Calculations on Ba2In2Si3O10S (Pca2_1, No. 29) with r2SCAN with spin–orbit coupling yield a VB spin splitting of 5 meV, a VB spin-splitting coefficient α of 0.06 eV Å and a SOC-induced conduction-band spin splitting of 0.00 meV.